DFT results

We ran RPBE on a regular Si-O bond near the interface of HfO2/nitrided SiO2 on Si(001) (1.4 Å into the amorphous SiO2 from interface 2, the first interface of SiO2 with HfO2, total charge 0, reaction: among the atoms of Si-O + a free H atom, a step that breaks Hf-O and Hf-O and forms Hf-O, Hf-O, Hf-O and O-H) (remark: one path at one site in one model; a more direct path may be much lower; the path may cross electronic states; may include a change elsewhere in the stack; not checked against measurements) and found that its ETS − E(neutral site) − E(free H atom) is 1.01 eV.
When an ordinary Si–O bond near the interface between the SiO₂ film and the GaN(11̄00) surface (1.3 Å into the amorphous SiO2 from interface 1, total charge 0, reaction: among the atoms of Si-O + a free H atom, a step that forms O-H) is calculated with r2SCAN (remark: one path at one site in one model; a more direct path may be much lower; not checked against measurements), the ETS − E(neutral site) − E(free H atom) is 0.91 eV.